First-principles data

ωB97X-D3(BJ) predicts that gaseous Co(SiH3)(CO)4⁻ (doublet, anion of: tetracarbonyl(silyl)cobalt) has a largest angle subtended at Co by C and Si of 174 deg.